First-principles data

We ran DFT (r2SCAN) on La$_{2}$PdSi$_{3}$ in P6/mmm and found that its volume is 22 Å³ per atom.

We ran r2SCAN+rVV10 on CsKSn$_{2}$O$_{3}$ in R32 and found that its volume is 24 Å³ per atom.

When Mn$_{2}$ZrW$_{2}$I$_{14}$ in P1 is calculated with DFT (r2SCAN), the magnetic moment is 0.0 Bohr magnetons per atom.

We ran GW (G0W0 from HSE06) on rock-salt caesium hydride in Fm$\bar{3}$m (start: HSE06) and found that its calculated band gap is 4.8 eV. Measurements on it find a band gap of 4.4 eV (at zero pressure).

When Mn$_{5}$NiGa$_{3}$ in C2/m is calculated with DFT (r2SCAN), the ρ is 7.22 g/cm^3, the decomposition energy (negative if stable) is 35 meV per atom, the E$_{coh}$ is 3.47 eV/atom and the DOS at E$_{F}$ is 0.53 per eV per atom.

We ran DFT (r2SCAN) on Al$_{2}$B$_{2}$P$_{2}$O$_{11}$ in C2 and found that its ΔH$_{f}$ is -2.7 eV/atom.

When rhombohedral CrCl3 in R-3 (u: 7.1, double counting: following, kelvin: 1200) is calculated with PBEsol+DMFT at 1200 K with U = 7.1 eV, the percentage of magnetic-ion-derived states at the poorer edge of the DMFT gap E$_{g}$, reported as 0 if E$_{g}$ is zero or set by a wide band is 66 %.

When BiCrO$_{4}$ in P6$_{2}$22 is calculated with r2SCAN+U, the ρ is 5.38 g/cm^3, the decomposition energy (negative if stable) is 130 meV per atom and the DOS at E$_{F}$ is 0.08 per eV per atom.

We ran hybrid DFT (HSE06) on Ca2La2O2S3 in R-3m and found that its calculated min. direct gap is 4.53 eV.

We ran DFT-PBE on Li$_{2}$PdGa in F$\bar{4}$3m and found that its ΔH$_{f}$ is -0.5 eV/atom.

When CaFeO$_{3}$ (calcium ferrate(IV)) in P2$_{1}$/m is calculated with r2SCAN+U, the magnetic moment is 0.0 Bohr magnetons per atom.

When PuNi3-type GdFe$_{3}$ is calculated with DFT (r2SCAN), the maximum magnetic moment on an individual atom is 7.58 Bohr magnetons, the net magnetization is 0.11 T, the magnitude of the spin polarisation P at the Fermi energy is 54 % and the min(E$_{non}$-FM) − E$_{FM}$ is -150 meV per magnetic atom. Experiment gives it a saturation moment per atom of 0.468 μB.

When Rb$_{2}$Mo$_{6}$Se$_{3}$S$_{3}$ in P$\bar{6}$ is calculated with r2SCAN+rVV10, the ρ is 5.60 g/cm^3, the decomposition energy (negative if stable) is 2 meV per atom, the E$_{coh}$ is 4.82 eV/atom and the DOS at E$_{F}$ is 0.01 per eV per atom.

When Lu$_{2}$AgCuSe$_{4}$ in P2/m is calculated with DFT (r2SCAN), the calculated min. direct gap is 1.76 eV.

When MnRh2H in Pnma is calculated with DFT (r2SCAN), the calculated band gap is 0.0 eV.

When MgCuSn in Pnma is calculated with DFT (r2SCAN), the ΔH$_{f}$ is -0.1 eV/atom.